triclinic SrCaFe(PO4)2 in No. 2 by r2SCAN+U => largest atomic moment 3.38 μB, magnetisation 0.00 T, lead of parallel spins over the best other order -2 meV per magnetic atom